Calculated properties

Ge2SiN4 (space group Pm, #6), carbon replacing nitrogen (CN) (site 1 of 8), 1-in-16 replacement by PBE+D3(BJ) => total spin moment ms of the cell 1 μ_B, highest spin moment of any atom 0.840 μ_B
Cd3F2Br4 (space group I4/mmm, #139) by PBEsol => average electronic part of the relative permittivity 3.370, direction-averaged n(0) 1.836
LAO (LaAlO3) (space group I4/mcm, #140), neutral aluminum antisite on the lanthanum site (AlLa), 40-atom simulation cell, with respect to the elemental phases by MACE-MPA-0+D3(BJ) (machine-learned potential) => formation energy 5.60 eV
Ca2Cu6P5 (space group Fmmm, #69), cadmium replacing calcium (CdCa), 1-in-4 replacement by r²SCAN => energy of substitution 3.52 eV